Simulation summary

Q: What does LC-ωPBE give for a dangling bond on an N atom bonded to three Ga, near Si3N4/polar-GaN interfaces (0.8 Å into the GaN from interface 2, the N face, (000-1), of GaN against Si3N4, total charge 0, reaction: N• + H2 → N-H + H) (remark: one path at one site in one model; not checked against measurements)?
A: The ΔE of reaction, isolated reactants to isolated products is -0.44 eV.

Task: estimate the r²SCAN ΔSCF on HSE06+D3(BJ) geometries result for an added F atom (bonded to 1 Hf at 1.91 Å; at the interface) at a Se vacancy with added 2 F (charge -2; 1.2 Å into the monolayer WSe2 from the interface) in a stack of a-HfO2-coated WSe2 monolayer (remark: atoms' shifts narrowly missed their lab check; one small model of the interface).
Answer: F 1s binding energy referenced to the valence band maximum of monolayer WSe2, single-line calibrated 683.10 eV

Task: estimate the harmonic transition-state theory on RPBE//rev-vdW-DF2 result for Al(N(CH3)2)3* + ZrCl4* → Al(N(CH3)2)3Cl* + ZrCl3* on Al-terminated D0_23 ZrAl3(110).
Answer: log10 of the site-normalized forward rate constant in s⁻¹ at unit coverages, 200 °C -1.2, log10 of the site-normalized forward rate constant in s⁻¹ at unit coverages, 300 °C 1.5, log10 of the site-normalized forward rate constant in s⁻¹ at unit coverages, 400 °C 3.3 and lg(k_rev/s⁻¹) at 300 °C, site-normalised, unit coverages 10.8

Q: What does PBE0-D3(BJ)/SMD//B3LYP-D4 give for the wet-etch step in which aqueous OH⁻ breaks the Si-O bond of the SiO2 cluster model SiF3-OSi(OH)3 (associative pathway, 6 additional explicit waters, etchant concentration 1 mol/L) (remark: this method missed its lab check)?
A: The reactant-complex free energy at 25 °C, referenced to the free reactants is -29.5 kJ/mol, the free energy of the Si–O bond-forming transition state TS1 relative to the isolated reactants at 25 °C is -26.5 kJ/mol, the Gibbs free energy at 25 °C of adduct intermediate Int1 referenced to the infinitely separated reactants is -41.8 kJ/mol, the Gibbs free energy of TS2 (2 H transfers) relative to the separated reactants at 25 °C is -42.0 kJ/mol, the G(INT2, adduct) − G(separated reactants) at 25 °C is -85.7 kJ/mol and the ΔG(TS3, Si–O formation) vs. separated reactants at 25 °C is -51.8 kJ/mol.

Q: What does HISS give for an O vacancy with added 2 H near the interface of orthorhombic Hf0.5Zr0.5O2(100) on amorphous SiO2 (3.0 Å into the orthorhombic Hf0.5Zr0.5O2 from interface 1) (remark: one site in one model; a metastable level in HSE06; the same calculation in HSE06 missed its lab check)?
A: The (+2/+1) charge transition level above the VBM of orthorhombic Hf0.5Zr0.5O2 is 5.43 eV and the (+1/0) charge transition level above the VBM of orthorhombic Hf0.5Zr0.5O2 is 2.96 eV.

Task: estimate the PBEsol on HSE06 geometries result for a vacancy–Ge defect pair (VY–GeY) in cubic Y2O3 (charge -1, spin 1/2, on the Y site with 6 O at a mean 2.28 Å and the Y site with 6 O at a mean 2.28 Å, about C1 symmetry, nucleus: Ge with 4 O at 1.76 to 1.81 Å, part of the defect, 2.85 Å from the atom with the most spin) (remark: this charge is never the stable one; the isotropic part lacks core polarization).
Answer: a_iso(⁷³Ge) 2.59 MHz and anisotropic ⁷³Ge hyperfine coupling constant b (A∥ = a + 2b) 0.07 MHz

Task: estimate the rev-vdW-DF2 result for an ordered monolayer of the phosphonic acid C12H27O3P (R-PO(OH)2 → RPO3H* + ½ H2, R = dodecyl) on clean Pt(111) single-crystal surface (areal density 4.28 nm⁻², 2-molecule supercell).
Answer: tail gauche bond count 0 per cell, avg. no. of bonds to substrate 2 per molecule and average distance from the adsorbate's O to the surface Pt atoms it is bonded to 2.19 Å

Q: What does ωB97X-D3(BJ) give for the gas-phase reaction GaF3 + CH3SH → Ga(CH3S)F2 + HF?
A: The entropy of activation at 298 K and 1 bar (singlet pathway, from separated reactants) is -153.3 J/(mol K) and the ZPE correction to the singlet barrier height measured from the isolated reactants is -1.1 kJ/mol.

Q: What does r²SCAN on HSE06 geometries give for a W–Mg defect pair (WHf–MgHf) in monoclinic HfO2 in P21/c (charge -2, spin 1, about C1 symmetry, nucleus: Hf with 7 O at 2.04 to 2.25 Å, 3.42 Å from the atom with the most spin)?
A: The spin-up minus spin-down electron count in the atom's Voronoi cell is 0.008 electrons.

Q: What does r²SCAN+rVV10 give for Rh on Sb's site in BiSbTe3 in P2/m (an ordered alloy)?
A: The nearest-neighbour Rh–Te distance, charge state 0 is 2.71 Å and the off-centre displacement of the Rh atom at charge 0 is 0.27 Å.

Q: What does r2SCAN give for a vacancy–Ga defect pair (VO–GaAl) in theta-Al2O3 (ground-state structure at each charge state q) (remark: not checked against measurements)?
A: The min eig(P_ij), elastic dipole tensor, q = -2, E_F − E_VBM = 0 (positive for expansion) is 9.8 eV, the elastic dipole P_mid (intermediate eigenvalue, positive for outward expansion of the crystal), charge -2, E_F = VBM is 10.2 eV and the maximum eigenvalue of the elastic dipole tensor P_ij for q = -2 and E_F = E_VBM (positive = expansive) is 17.2 eV.

Task: estimate the r²SCAN+rVV10 result for HfO2:Lu (Pca2₁, 6.25% cation-site substitution, 1.56% of O sites vacant for charge balance) ((001) film, +2% epitaxial strain, one Hf30Lu2O63 SQS supercell) (remark: not checked against measurements).
Answer: a-axis lattice parameter 5.343 Å, lattice constant b 5.130 Å and c-axis lattice parameter 5.009 Å

Task: estimate the HSE06 result for an O interstitial defect (O(i)) in ordered Ga0.5Al0.5Sb in P-4m2 (ordered alloy) (remark: a lower state may be missing; spin-orbit coupling matters here, and is left out; this method missed its lab check).
Answer: (0/2-) CTL above the VBM 0.78 eV and (0/2-) CTL below the CBM 0.31 eV

Task: estimate the r²SCAN+rVV10 result for Pb_Se in free-standing monolayer 2H-MoSe2 (remark: not checked against measurements).
Answer: neutral-defect formation energy vs. fcc Pb and solid Se 2.55 eV

Task: estimate the LC-ωPBE-D3(BJ)/SMD//B3LYP-D4 result for Nb–N bond cleavage in NbO(OH)2-NHNbO(OH)2 (a cluster model of an oxidized niobium nitride surface) by OH⁻ in aqueous solution (hydrolysis reaction, 3 additional explicit waters, etchant concentration 1 mol/L) (remark: this method missed its lab check; the metal has fewer neighbors than in many solids, so may react far more easily than its film; the metal may hold too few waters; ωB97M-V's barriers on metals are below measured ones; forms with a further bridge, which can be much lower, were left out).
Answer: ΔG‡(25 °C, largest rise from reactants or any earlier minimum) 26.8 kJ/mol and log10 of the per-bond transition state theory rate in s⁻¹ at 25 °C in 1 M etchant 8.1

Q: What does HSE06 on r²SCAN geometries give for an O atom (bonded to 4 In; to 3 In without the defect; 3.03 Å from the defect) at interstitial H (charge -1; as H on metal; nearest metals In at 1.8 Å, In at 3.1 Å, In at 3.4 Å, In at 3.5 Å and In at 3.5 Å) in a-In–Ga–Zn–O with cation ratio In:Ga:Zn = 4:1:1 (remark: such values missed their lab check; a learned potential made the glass; usually not the lowest form at this charge)?
A: The NQCC C_Q for ¹⁷O is 3.28 MHz.